r2SCAN-D4/SMD//B3LYP-D4 run on NH3-assisted hydrolysis of the Si–N bond in the silicon nitride cluster model Si(OH)2F-NHSiH3 in aqueous solution, 3 additional explicit water molecules, 1 M etchant, associative mechanism (remark: this method missed its lab check) finished: Gibbs energy of the product complex relative to the separated reactants (25 °C) = -34.0 kJ/mol
PBE0-D3(BJ)/SMD//B3LYP-D4 run on Ge–Ge bond scission by HF2⁻ in water for the germanium model cluster Ge(GeH3)(OH)2–GeH3, 1 extra explicit H2O, etchant concentration 1 mol/L, stepwise via adduct (remark: this method missed its lab check; with so few waters the separated reactants lie too high, so the etchant seems too reactive) finished: Gibbs energy of the product complex relative to the separated reactants (25 °C) = 9.6 kJ/mol